P-3m1 La2O3(01-11) on Cmcm BaZnOS(011)
functional: r²SCAN+rVV10 with HSE06 band edges
VBM of the film relative to the substrate: -1.37 eV
CBM of the film relative to the substrate: 0.52 eV

P6_3/mmc WS2(0001) on P4_2/mnm SnO2(101)
functional: r²SCAN+rVV10 with HSE06 band edges
VBM of the film relative to the substrate: 2.50 eV
CBM of the film relative to the substrate: 1.15 eV

P-4m2 CdZnTe2(112) [zincblende (110)] on I-42d AgAlTe2(110), fit 2
functional: r²SCAN+rVV10 with HSE06 band edges
remark: not checked against measurements
VBM of the film relative to the substrate: 0.06 eV
CBM of the film relative to the substrate: -0.37 eV

F-43m AlP(100) on F-43m ZnS(100), fit 2
functional: r²SCAN+rVV10
VBM of the film relative to the substrate: 0.13 eV